DFT results

the study of a defect (r2SCAN+rVV10, against HSE06's band edges) gives the point defect Rh_Sb in SbS2 (C2/m, monoclinic) an energy of formation of the defect with the Fermi energy at the gap centre, in the growth limit that favours it of 1.24 eV.